With B3LYP-D4/C-PCM, we obtain for the reaction intermediate for Ti–O bond cleavage by F⁻ in Ti(OH)3-OTi(OH)3 (TiO2 cluster model) in aqueous solution (no further explicit waters, etchant at 1 mol/L, a path on which the metal first binds the new group; at this point: with the bond whole and a new group other than water on the metal) a Ti-O bond distance (bond to the leaving group) of 1.874 Å, a Ti–F distance to the incoming group of 1.850 Å and an angle between the newly formed bond and the leaving-group bond of 109 degrees. Calculations on the third transition state for cleavage of the Ti–O bond in the TiO2 cluster model Ti(OH)3-OTi(OH)3 by HF2⁻ in aqueous solution (6 further explicit waters, etchant at 1 mol/L, a path on which the metal first binds the new group; at this point: Ti-O breaks) with B3LYP-D4/C-PCM yield a Ti-O bond distance (bond to the leaving group) of 3.068 Å and an imaginary frequency magnitude of 45 cm⁻¹.